First-principles data

LAK on r2SCAN geometries run on low-density a-InGaZnO4 (ρ = 5.53 g/cm³), O atom (bonded to 1 In and 2 Zn at 1.87 to 2.07 Å), undefected host, quenched structure no. 8 (remark: such values missed their lab check; a learned potential made the glass) finished: nuclear quadrupole coupling constant C_Q of ¹⁷O = 3.14 MHz
HSE06 on r2SCAN geometries run on amorphous In-Ga oxide (In:Ga = 1:5), O atom (bonded to 2 In and 2 Ga; 2.96 Å from the defect) at an O vacancy (charge 0; the missing O was bonded to 2 In and 2 Ga; nearest metals In at 2.0 Å, In at 2.0 Å, Ga at 2.1 Å, Ga at 2.5 Å and Ga at 3.1 Å) (remark: such values missed their lab check; a learned potential made the glass) finished: nuclear quadrupole coupling constant C_Q of ¹⁷O = 3.86 MHz
r2SCAN with semicore states run on amorphous multicomponent oxide with In, Ga and Zn cations in a mole ratio of 1:3:2, O atom (bonded to 1 In, 1 Ga and 2 Zn at 1.91 to 2.20 Å), undefected host, quenched structure no. 7 (remark: such values missed their lab check; a learned potential made the glass) finished: nuclear quadrupole coupling constant C_Q of ¹⁷O = -3.10 MHz
r2SCAN run on amorphous In-Ga-Zn oxide (In:Ga:Zn = 3:1:1), O atom (bonded to 3 In at 2.09 to 2.14 Å), defect-free, quenched sample 4 (remark: such values missed their lab check; a learned potential made the glass) finished: nuclear quadrupole coupling constant C_Q of ¹⁷O = 5.66 MHz, EFG asymmetry parameter η = 0.49
HSE06 on r2SCAN geometries run on amorphous multicomponent oxide with In, Ga and Zn cations in a mole ratio of 1:4:1, O atom (bonded to 2 In and 1 Ga; 3.68 Å from the defect) at interstitial H (charge +1; as a hydroxyl; nearest metals Ga at 2.4 Å, Ga at 2.6 Å, In at 2.6 Å, Ga at 2.8 Å and Ga at 2.9 Å) (remark: such values missed their lab check; a learned potential made the glass; includes a lasting rearrangement of the glass) finished: nuclear quadrupole coupling constant C_Q of ¹⁷O = 5.17 MHz
r2SCAN run on amorphous multicomponent oxide with In, Ga and Zn cations in a mole ratio of 1:1:2, O atom (bonded to 1 In and 3 Zn at 1.97 to 2.14 Å), undefected host, quenched structure no. 6 (remark: such values missed their lab check; a learned potential made the glass; the sign means little, as η is near 1) finished: nuclear quadrupole coupling constant C_Q of ¹⁷O = 1.46 MHz, EFG asymmetry parameter η = 0.94
r2SCAN run on amorphous Ga2O3, O atom (bonded to 3 Ga; 2.90 Å from the defect) at an O vacancy (charge +2; the missing O was bonded to 4 Ga; nearest metals Ga at 1.9 Å, Ga at 2.1 Å, Ga at 2.4 Å, Ga at 2.6 Å and Ga at 3.1 Å) (remark: such values missed their lab check; a learned potential made the glass) finished: nuclear quadrupole coupling constant C_Q of ¹⁷O = 4.88 MHz, EFG asymmetry parameter η = 0.28
r2SCAN run on amorphous In-Ga-Zn oxide (In:Ga:Zn = 4:1:1), O atom (bonded to 3 In; 3.72 Å from the defect) at interstitial H (charge -1; as a hydroxyl; nearest metals Zn at 2.2 Å, In at 2.4 Å, In at 2.6 Å, Ga at 2.7 Å and Zn at 3.2 Å) (remark: such values missed their lab check; a learned potential made the glass; the structure isn't a minimum in HSE06; metals trap two of the electrons, and in HSE06 such forms are almost never as stable as charge +1; includes a lasting rearrangement of the glass) finished: nuclear quadrupole coupling constant C_Q of ¹⁷O = 5.25 MHz, EFG asymmetry parameter η = 0.79